DFT results

With DFT (PBEsol), we obtain for the (10-10) surface of Ca2Pd6As3 in P-62m (12.6 Å film) a density of states within about 0.2 eV of the Fermi level of 0.353 states/eV per atom.

With r2SCAN meta-GGA, we obtain for a neutral missing Ge atom (VGe) in GeSi2 in I4_1/amd (30-atom cell) a mean outward shift of the defect site's first shell of neighbours of -0.304 Å and a largest shift of a host atom of 0.383 Å.